CH3 adsorbed on Si-terminated CoSi2(111) with 3.4 EtCp groups per nm² adsorbed beforehand, lateral cell area: 1.49 nm² / r2SCAN+rVV10//rev-vdW-DF2 (remark: the same calculation in rev-vdW-DF2 missed its lab check on clean surfaces; the layer has a lower arrangement that the search missed) / adsorption energy E_ads (negative = bound) -2.16 eV
hydrolytic cleavage of the zirconium–oxygen bond of the ZrO2 model compound Zr(OH)3-OZr(OH)3 by H2O in an aqueous medium, pure-water hydrolysis, 3 explicit water molecules added / r2SCAN-D4/SMD//B3LYP-D4 (remark: this method missed its lab check; the change with temperature is unreliable; the metal has fewer neighbors than in many solids, so may react far more easily than its film; the metal may hold too few waters; ωB97M-V's barriers on metals are below measured ones; forms with a further bridge, which can be much lower, were left out) / per-bond log10 TST rate (rate in s⁻¹) in water alone at T = 80 °C 5.7 / per-bond log10 TST rate (rate in s⁻¹) in water alone at T = 160 °C 6.8
GaMe3 adsorbed on Pt(111), with a quarter layer of O in fcc hollows (2×2), coverage 0.94 per nm², reacted: split into GaCH3 (on O and Pt), CH3 (on O) and CH3 (on Pt), 2 Ga-C bonds opened / r2SCAN+rVV10 (remark: not checked against measurements; other products may be lower) / energy change on reactive adsorption of the gas-phase molecule (negative if exothermic) -3.84 eV
XeF2 adsorbed on bare GaN(10-10), coverage 1.01 per nm², intact / rev-vdW-DF2//r2SCAN+rVV10 (remark: not checked against measurements; at best metastable, as a reacted form is lower in r2SCAN+rVV10) / adsorption energy (negative if bound) -0.90 eV
AlN, substitutional yttrium impurity at the aluminum site (Y_{Al}), total magnetization (μB): 1 for q = +1, 0 for q = 0 / HSE06 hybrid DFT (remark: such values missed their lab check) / effective phonon energy ħΩ in charge state +1, along the +1/0 configuration coordinate 37 meV / Franck–Condon relaxation energy in charge state 0 after a vertical transition from charge state +1 0.79 eV / dimensionless Huang–Rhys coupling constant S for the defect relaxing in charge state 0 from its charge +1 geometry 16 / effective phonon energy ħΩ in charge state 0, along the +1/0 configuration coordinate 40 meV / photoluminescence linewidth at 0 K for recombination of a conduction-band electron with the defect in charge state +1 0.51 eV
the reaction Al(CH3CH(CH2)CH3)3Br* + ZrBr3* → Al(CH3CH(CH2)CH3)2Br* + Zr(CH3CH(CH2)CH3)Br3* on Al-terminated D023-ZrAl3(110) / optB88-vdW//rev-vdW-DF2 (remark: the same calculation in rev-vdW-DF2 missed its lab check) / ΔE‡ from the separately adsorbed reactants 0.65 eV
Si(100)-(2×1) with the dangling bond of each dimer atom saturated by H, band of the symmetric Ru-C stretch of CH bonded to two C and Ru (mixed with the motion of the slab's own bonds; one mode per cell) at the reacting site after the step Si-H* + Ru(EtCp)(dmpd) → Si-Ru(EtCp)* + Hdmpd (dmpd = 2,4-dimethylpentadienyl), A_cell = 1.2 nm² / DFT (PBEsol) (remark: not checked against measurements; the product may have lower forms; less sure, as it couples to atoms that were held) / integrated IR absorption intensity per cell, polarised along the surface normal 3.1 km/mol
Ge-substituted GaSb (F-43m, 3.12% Ge occupancy on the Sb site, 5.5×10²⁰ cm⁻³), neutral dopant repeated periodically, cell clamped at the dopant-free r2SCAN+rVV10 lattice, SO coupling ignored / TASK on r2SCAN geometries (remark: not checked against measurements) / Fermi level position below the valence band maximum of the undoped host at the same hole concentration with a jellium background 0.272 eV
free-standing GaTe monolayer with an Ni adatom / r2SCAN+rVV10 (remark: the same atoms are lower as another defect; not checked against measurements) / binding energy of the free neutral atom to the sheet (positive if bound) 2.97 eV
TiAl [P4/mmm, #123], L1₀, in-plane biaxial tension on (001) with ε_xx = ε_yy and σ_zz = 0, z normal to the plane / r2SCAN meta-GGA (remark: run without spin, though a magnetic state lies lower at the highest stress) / elastic strain energy per atom under a biaxial strain of 0.8% 1.3 meV per atom / elastic strain energy per atom under a biaxial strain of 2% 7.4 meV per atom / elastic strain energy per atom under a biaxial strain of 4% 26.6 meV per atom / elastic strain energy per atom under a biaxial strain of 6% 54.3 meV per atom
beta-Ga2O3 [C2/m, #12], substitutional beryllium impurity at the gallium site next to a substitutional indium impurity at the gallium site (Be_{Ga}–In_{Ga}), charge -1, on the Ga site with 4 O at 1.84 to 1.87 Å and the Ga site with 6 O at 1.94 to 2.07 Å, atom: In with 6 O at 2.08 to 2.27 Å, part of the defect / HSE06 ΔSCF on r2SCAN geometries (remark: such values missed their lab check, which had only other elements) / In 3d BE shift referenced to the indium-on-gallium defect with charge 0 -0.37 eV
amorphous SiO2 with 4.1 F atoms/nm², surface Si atom (bonded to 4 O, and to O of the adsorbate; 1.3 Å below the adsorbate-free surface's top heavy atom) beside intact adsorbed Hf(OMe)4, θ = 0.69 nm⁻² / r2SCAN+rVV10 (remark: one small patch, and a learned potential made the glass; the surface is metastable, as it has a lower form; at best metastable, as a reacted form is lower) / minimum Si–O bond length 1.65 Å / length of the longest silicon–oxygen bond 1.82 Å / d(Si–O_ads) 1.74 Å
vacancy-compensated C-doped HfO2 (monoclinic, P21/c) with 1.56% C on anion sites and 1.56% vacancies on O sites, Hf32CO62 supercell, cell shape and volume relaxed to zero stress / DFT (PBEsol) (remark: not checked against measurements) / energy difference from the polar Pca2_1 phase, E − E(Pca2_1) -72.3 meV per formula unit
bilayer of GaSe-type In2SeTe (Se-In-In-Te from the bottom) sliding from AbbA BaaB to AbbA CbbC stacking, sites labeled bottom to top, uppercase for anions and lowercase for cations / optB86b-vdW (remark: not checked against measurements; sensitive to the choice of valence shells) / interlayer binding energy (in AbbA CbbC stacking) 19.10 meV/Å² / energy barrier for interlayer sliding away from AbbA CbbC stacking 28.32 meV per unit cell / sliding barrier per area (out of AbbA CbbC stacking) 1.881 meV/Å² / ΔE_slide out of AbbA BaaB stacking 17.26 meV per unit cell / peak interlayer shear stress (out of AbbA CbbC stacking) 386 MPa
(0001)-oriented beta-Si3N4 with surface concentrations of 6.0 NH2/nm2 and 6.0 NH/nm2, reaction N-H* + N-Ga(NH2)2* → (N)2Ga(NH2)* + NH3 (condensation; following N-H* + GaMe3 → N-GaMe2* + CH4 and then N-GaMe2* + NH3 → N-GaMe(NH2)* + CH4 and then N-GaMe(NH2)* + NH3 → N-Ga(NH2)2* + CH4; the grafted Ga is bonded to one N and one NH2 of the surface), lateral cell size 1.50 nm² / HSE06-D3(BJ)//r2SCAN+rVV10 (remark: not checked against measurements; a higher saddle may lie on the way; the saddle covers only part of the step) / energy barrier 0.70 eV / reverse barrier height measured from the adsorbed product state 0.58 eV
amorphous Al3O3N, reaction Al-O + NH3 → Al-NH2 + H-O of one molecule with one Al-O bond, at one 1.98 Å bond picked for a low transition state, with the attacked Al bonded to 4 O and 1 N, and the leaving O to 3 Al at angles of 89° and 138° to the bond / transition-state theory on r2SCAN+rVV10 (remark: not checked against measurements; a learned potential made the glass; other bonds change too; may be several orders of magnitude too high; the search is unsure in glasses with a metal; rough, as the saddle's unstable mode wasn't resolved; the attacked bond doesn't fully break; a higher saddle may lie on the way; no tunnelling or back reaction) / reaction rate per bond at 25 °C in equilibrium with a gas reservoir at 1 bar (log10 of the value in s⁻¹) -13.3